compound & symmetry & system & theory & remark & result \\
\hline
monoclinic HfO$_{2}$ & - & defect pair of W incorporated on the Hf sublattice and Al incorporated on the Hf sublattice, charge -1, spin 1, about C1 symmetry, nucleus: Hf with 7 O at 2.04 to 2.25 Å, 3.45 Å from the atom with the most spin & PBEsol on HSE06 geometries & - & local spin population from Voronoi analysis 0.011 electrons \\
4H-SiC & - & defect pair of F incorporated on the C sublattice and Be incorporated on the Si sublattice, 4H polytype, charge 0, spin 1/2, on the hexagonal site of Si and the quasi-cubic site of C, about C1 symmetry, nucleus: Si with 4 C at 1.84 to 1.91 Å, 3.12 Å from the atom with the most spin & HSE & this charge is never the stable one & local spin population from Voronoi analysis 0.016 electrons; spin-up minus spin-down s occupation in the atom's PAW sphere 0.008 electrons; atomic p spin population ρ$_{p}$ (PAW sphere) 0.003 electrons; d contribution to the site's PAW-sphere spin magnetisation 0.001 electrons \\
diamond cubic Si & Fd-3m & In on Si's site next to Pt on Si's site, charge 0, spin 1/2, about Cs symmetry, nucleus: Si with 4 Si at 2.36 Å, 7.85 Å from the atom with the most spin, mean of 2 alike & DD-PBE0 on HSE06 geometries & - & local spin population from Voronoi analysis 0.017 electrons \\